Computed values

## BaCa2SrNb2O9 (space group P-3m1)
r²SCAN+D3(BJ) results
enthalpy of formation: -3.1 eV atom⁻¹